First-principles data

Within a collision-limit estimate on ωB97M(2)//PBE0-D3(BJ), the gas-phase reaction InMe2(NiPr2) → InMe2 + NiPr2 (remark: not checked against measurements) is found to have a log10 of an upper bound on the high-pressure rate constant in s⁻¹ (400 °C) of -0.4.